r²SCAN predicts that the (211) surface of Sc2Co (space group I4/mcm) (ending in Co over Sc) has an E_vac − EF of 2.96 eV.